HSE gives H_i near the Al2O3/InP(001) interface with In termination (9.1 Å into the InP from interface 1, the upper cation-terminated (001) face of InP against Al2O3, bonded to 1 P at charge +1, bonded to 1 In at charge -1) (remark: one site in one model; one charge is only metastable; this method missed its lab check; includes rebonding) a vertical transition level relative to the valence band maximum of InP, q = 0 → +1 of 0.82 eV, an E_rel (q: 0 → +1, after the vertical transition) of 0.74 eV and a ΔQ = (Σ mi ΔR_i²)^½ between charge states +1 and 0 of 9.4 amu^½ Å.